Simulation summary

1. amorphous InGaZnO₄ with a low mass density of 5.53 g cm⁻³, In atom (bonded to 6 O at 2.15 to 2.45 Å), defect-free quenched configuration #6: HSE06 on r²SCAN geometries (remark: such values missed their lab check, which had only other elements; a learned potential made the glass) ¹¹⁵In C_Q 225 MHz